DFT results

Within r2SCAN+rVV10, Al2Ge2TeSe [P2/m] (in the unit cell of Al2Si2TeSe) is found to have a calculated direct band gap of 1.090 eV. Within PBEsol, Ba2ZnMoO6 [Fm-3m] is found to have a calculated direct band gap of 2.355 eV. ZnCl2 [R-3m] was studied in optB88-vdW, where its calculated direct band gap equals 4.315 eV. Within HSE06, Li2CdSiS2Se2 [Fmm2] is found to have a calculated direct band gap of 3.201 eV. Within HISS, Pb3HgSSe3 [Cm] is found to have a calculated direct band gap of 1.392 eV and a harmonic average of the effective mass of holes over crystal directions of 0.336 m₀. Within HSE06+D3, PoBiBr [P3m1] is found to have a calculated direct band gap of 1.238 eV and a median energy of optical transitions of 3.871 eV. Cs2RbAsF6 [Fm-3m] was studied in HSE06, where its calculated direct band gap equals 5.861 eV. BaAgP [P63/mmc] was studied in HSE06, where its calculated direct band gap equals 1.319 eV. In2Ga2AlSb5 [C2221] was studied in HSE06, where its calculated direct band gap equals 0.748 eV. Ba4SbAsBr2 [I-4m2] was studied in PBEsol, where its calculated direct band gap equals 0.488 eV. Within SCAN, K2SBr3F3 [Fmm2] is found to have a calculated direct band gap of 1.876 eV. Within ωB97X, Cu4CdHgI8 [Amm2] is found to have a calculated direct band gap of 6.435 eV. Cd2GeSe4 [I-42m] was studied in r2SCAN, where its calculated direct band gap equals 1.874 eV. BiSbSe4 [P-1] was studied in r2SCAN+D3(BJ), where its calculated direct band gap equals 0.901 eV. C10F8N2 [P21/c] was studied in evGW0@r2SCAN, where its calculated direct band gap equals 6.028 eV. Within r2SCANh, Mg2HgZnS4 [I-42m] (+2.25% [100]/[001] shear strain) is found to have a calculated direct band gap of 2.758 eV. Within GW (G0W0@HSE06), GeZrO3 [R3m] is found to have a calculated direct band gap of 5.472 eV. Within HSE06@PBE, cubic double perovskite Ba2ZnWO6 is found to have a calculated direct band gap of 4.937 eV. Cd6S5Se [R3m] (at 2 gigapascals) was studied in r2SCAN, where its calculated direct band gap equals 1.272 eV. Within HSE06, vacancy-ordered double perovskite Cs2SnBr6 [Fm-3m] is found to have a calculated direct band gap of 2.342 eV. CSe2 [Cmce] (at 4.5 gigapascals) was studied in HSE06, where its calculated direct band gap equals 1.877 eV. Within HSE12, Mg2Ga2S2Se3 [P-3m1] is found to have a calculated direct band gap of 2.009 eV. ScGaInYN4 [Pm] was studied in HSE06, where its calculated direct band gap equals 2.936 eV. Bi2VAsO8 [I-4] (in the unit cell of Y2VAsO8) was studied in r2SCAN, where its calculated direct band gap equals 2.470 eV. Within r2SCAN-L, orthorhombic KNbO3 (remark: doubtful: a reported test of magnetic order or of stability may not show what is said of it) is found to have a calculated direct band gap of 2.974 eV. Within HSEsol, ZnCu2In2S5 [P1] is found to have a calculated direct band gap of 0.913 eV. Within DD-r2SCANH, C4H3BrN2 [P21/c] is found to have a calculated direct band gap of 6.102 eV. C10H2I2O2S2 [P21/c] (at 3 gigapascals) was studied in HSE12, where its calculated direct band gap equals 1.318 eV and its harmonic average of the effective mass of holes over crystal directions equals 0.990 m₀. GeS2 [Fd-3m] was studied in HSE06, where its calculated direct band gap equals 1.431 eV. CCl4 [I-42m] was studied in GW (G0W0@HSE06), where its calculated direct band gap equals 8.794 eV and its median energy of optical transitions equals 15.82 eV. NaCaInF6 [P3] was studied in r2SCAN, where its calculated direct band gap equals 5.474 eV. LaAuO2 [Pnnm] (ε_biax = +1.5% in the (010) plane, all other strains zero) was studied in PBEsol, where its calculated direct band gap equals 2.231 eV.